A Hf atom (in C6H19HfN3; bonded to 3 N, and to 3 O of the surface) of reacted Hf(NMe2)4 (split into C6H19HfN3 (with H from the slab, on Hf and O) and C2H7N (with H from the slab, with no bond to the surface)) on hydroxyl-covered m-HfO₂(1̄11) with terminal OH at 2.3/nm², bridging OH at 2.3/nm² and H₂O at 2.3/nm² (at a coverage of 0.76/nm²) was studied in PBEsol ΔSCF on r²SCAN+rVV10 geometries (remark: not checked against measurements; other products may be lower; less sure for a transition metal in a compound), where its Hf 4f7/2 chemical shift ΔE_B relative to Hf with 4 N nearest neighbours in Hf(NMe2)4 vapour equals 0.50 eV.